{"formula": "ZrNiCu4", "sg": "F-43m", "xc": "PBEsol+DMFT", "largest lasting moment of a d shell in the paramagnet [μB]": 0.061, "largest instantaneous moment of a d shell [μB]": 1.000}
{"formula": "delafossite PdCoO2", "sg": "R-3m", "xc": "PBEsol+DMFT", "largest lasting moment of a d shell in the paramagnet [μB]": 0.093, "largest instantaneous moment of a d shell [μB]": 1.032}
{"formula": "zirconium disulfide", "case": "vanadium-for-zirconium substitution in a sheet, 11.1% V doping", "xc": "PBEsol+DMFT", "largest lasting moment of a d shell in the paramagnet [μB]": 1.110, "largest instantaneous moment of a d shell [μB]": 1.819}
{"formula": "HfNb2Si2C5", "sg": "Cm", "xc": "PBEsol+DMFT", "largest lasting moment of a d shell in the paramagnet [μB]": 0.093, "largest instantaneous moment of a d shell [μB]": 1.620}
{"formula": "Ta4FeP", "sg": "P4/mcc", "xc": "PBEsol+DMFT", "largest lasting moment of a d shell in the paramagnet [μB]": 0.192, "largest instantaneous moment of a d shell [μB]": 1.731}
{"formula": "SrCuMnTe3", "sg": "P2_1/m", "xc": "PBEsol+DMFT", "largest lasting moment of a d shell in the paramagnet [μB]": 4.138, "largest instantaneous moment of a d shell [μB]": 4.217}
{"formula": "WRhPt(110) surface", "sg": "Imm2", "case": "8.9 Å thick", "xc": "PBEsol+DMFT", "largest lasting moment of a d shell in the paramagnet [μB]": 0.090, "largest instantaneous moment of a d shell [μB]": 1.264, "mass enhancement of the quasiparticles": 1.056}
{"formula": "BaMn2Bi2(101) surface", "sg": "I4/mmm", "case": "4.3 Å thick", "xc": "PBEsol+DMFT", "remark": "not the ground state", "largest lasting moment of a d shell in the paramagnet [μB]": 3.814, "largest instantaneous moment of a d shell [μB]": 3.903}